Si-I, substitutional zinc next to interstitial chromium, charge -1, spin 5/2, about C3v symmetry, nucleus: Si with 4 Si at 2.32 to 2.41 Å and 1 Cr at 2.51 Å, 2.51 Å from the atom with the most spin, mean of 3 alike by DFT-HSE06 (remark: the isotropic part lacks core polarization) -> ²⁹Si a_iso 9.87 MHz, anisotropic HF interaction constant b for ²⁹Si (defined by A∥ = a + 2b) 0.65 MHz
4H-SiC in P63mc, Ti on Si's site next to interstitial C, 4H polytype, charge +1, spin 1/2, on the quasi-cubic site of Si, about Cs symmetry, nucleus: Si with 4 C at 1.84 to 1.89 Å, 3.26 Å from the atom with the most spin, mean of 2 alike by DD-PBE0 on HSE06 geometries (remark: this charge is never the stable one; the isotropic part lacks core polarization) -> ²⁹Si a_iso -8.19 MHz, anisotropic HF interaction constant b for ²⁹Si (defined by A∥ = a + 2b) -0.73 MHz
β-N4Si3, silicon on the nitrogen site next to silicon on the nitrogen site, charge -1, spin 1/2, on the N site with 3 Si at a mean 1.73 Å and the N site with 3 Si at a mean 1.73 Å, about C1 symmetry, nucleus: Si with 4 N at 1.72 to 1.80 Å, 2.7 Å from the atom with the most spin by DD-PBE0 on HSE06 geometries (remark: this charge is never the stable one; the isotropic part lacks core polarization) -> ²⁹Si a_iso 0.74 MHz, anisotropic HF interaction constant b for ²⁹Si (defined by A∥ = a + 2b) -11.0 MHz